Calculated properties

Within r2SCAN shifted to the HSE06 gap, CaCeGeO5 (space group C2/c) is found to have an E_onset (direct absorption, α = 1/μm) of 4.51 eV, a computed blueshift of the absorption onset from the bandgap of 0.25 eV, an E_onset (direct absorption, α = 10/μm) of 4.73 eV, a 589 nm absorption coefficient due to k-conserving transitions of 0.00 per μm and an ideal solar cell efficiency for a 0.5 μm thick absorber with direct absorption only of 0.0 %.
YbClF (space group P4/nmm) was studied in r2SCAN shifted to the HSE06 gap, where its E_onset (direct absorption, α = 1/μm) equals 3.30 eV, its computed blueshift of the absorption onset from the bandgap equals 0.07 eV, its E_onset (direct absorption, α = 10/μm) equals 4.61 eV, its 589 nm absorption coefficient due to k-conserving transitions equals 0.00 per μm and its ideal solar cell efficiency for a 0.5 μm thick absorber with direct absorption only equals 2.2 %.
Within r2SCAN+rVV10 shifted to the HSE06 gap, SnCl4·5H2O (space group C2/c) is found to have an E_onset (direct absorption, α = 1/μm) of 5.01 eV, a computed blueshift of the absorption onset from the bandgap of 0.10 eV, an E_onset (direct absorption, α = 10/μm) of 5.58 eV, a 589 nm absorption coefficient due to k-conserving transitions of 0.00 per μm and an ideal solar cell efficiency for a 0.5 μm thick absorber with direct absorption only of 0.0 %.
lithium cobalt fluoride (Li4CoF6) (space group Cmcm) was studied in r2SCAN+U shifted to the HSE06 gap, where its E_onset (direct absorption, α = 1/μm) equals 5.64 eV, its computed blueshift of the absorption onset from the bandgap equals 0.33 eV, its E_onset (direct absorption, α = 10/μm) equals 8.31 eV, its 589 nm absorption coefficient due to k-conserving transitions equals 0.00 per μm and its ideal solar cell efficiency for a 0.5 μm thick absorber with direct absorption only equals 0.0 %.
Pb3Fe2(PO4)4 (space group P21/c) was studied in r2SCAN+U shifted to the HSE06 gap, where its E_onset (direct absorption, α = 1/μm) equals 3.65 eV, its computed blueshift of the absorption onset from the bandgap equals 0.05 eV, its E_onset (direct absorption, α = 10/μm) equals 4.04 eV, its 589 nm absorption coefficient due to k-conserving transitions equals 0.00 per μm and its ideal solar cell efficiency for a 0.5 μm thick absorber with direct absorption only equals 0.7 %.
gadolinium tungsten oxide (Gd6WO12) (space group R-3) was studied in r2SCAN shifted to the HSE06 gap, where its E_onset (direct absorption, α = 1/μm) equals 4.47 eV, its computed blueshift of the absorption onset from the bandgap equals 0.07 eV, its E_onset (direct absorption, α = 10/μm) equals 5.03 eV, its 589 nm absorption coefficient due to k-conserving transitions equals 0.00 per μm and its ideal solar cell efficiency for a 0.5 μm thick absorber with direct absorption only equals 0.0 %.
Within r2SCAN+U shifted to the HSE06 gap, sodium cerium indium chloride (NaCeIn2Cl6) (space group C2/m) is found to have an E_onset (direct absorption, α = 1/μm) of 5.12 eV, a computed blueshift of the absorption onset from the bandgap of 1.12 eV, an E_onset (direct absorption, α = 10/μm) of 5.91 eV, a 589 nm absorption coefficient due to k-conserving transitions of 0.00 per μm and an ideal solar cell efficiency for a 0.5 μm thick absorber with direct absorption only of 0.0 %.
KEuGe2O6 (space group C2/c) was studied in r2SCAN shifted to the HSE06 gap, where its E_onset (direct absorption, α = 1/μm) equals 3.29 eV, its computed blueshift of the absorption onset from the bandgap equals 0.00 eV, its E_onset (direct absorption, α = 10/μm) equals 3.29 eV, its 589 nm absorption coefficient due to k-conserving transitions equals 0.00 per μm and its ideal solar cell efficiency for a 0.5 μm thick absorber with direct absorption only equals 2.3 %.
CdSbAsO6 (space group P-31c) was studied in r2SCAN shifted to the HSE06 gap, where its E_onset (direct absorption, α = 1/μm) equals 4.09 eV, its computed blueshift of the absorption onset from the bandgap equals 0.34 eV, its E_onset (direct absorption, α = 10/μm) equals 5.23 eV, its 589 nm absorption coefficient due to k-conserving transitions equals 0.00 per μm and its ideal solar cell efficiency for a 0.5 μm thick absorber with direct absorption only equals 0.0 %.
Within r2SCAN shifted to the HSE06 gap, Li5Ca9(BO3)7F2 (space group P1) is found to have an E_onset (direct absorption, α = 1/μm) of 7.10 eV, a computed blueshift of the absorption onset from the bandgap of 1.08 eV, an E_onset (direct absorption, α = 10/μm) of 7.89 eV, a 589 nm absorption coefficient due to k-conserving transitions of 0.00 per μm and an ideal solar cell efficiency for a 0.5 μm thick absorber with direct absorption only of 0.0 %.
Within r2SCAN+rVV10 shifted to the HSE06 gap, InBrF2 (space group C2/m) is found to have an E_onset (direct absorption, α = 1/μm) of 4.41 eV, a computed blueshift of the absorption onset from the bandgap of 0.27 eV, an E_onset (direct absorption, α = 10/μm) of 5.81 eV, a 589 nm absorption coefficient due to k-conserving transitions of 0.00 per μm and an ideal solar cell efficiency for a 0.5 μm thick absorber with direct absorption only of 0.0 %.
Within r2SCAN+rVV10 shifted to the HSE06 gap, gadolinium thulium chloride (GdTmCl6) (space group C2) (remark: 4f levels left out) is found to have an E_onset (direct absorption, α = 1/μm) of 6.09 eV, a computed blueshift of the absorption onset from the bandgap of 0.29 eV, an E_onset (direct absorption, α = 10/μm) of 7.12 eV, a 589 nm absorption coefficient due to k-conserving transitions of 0.00 per μm and an ideal solar cell efficiency for a 0.5 μm thick absorber with direct absorption only of 0.0 %.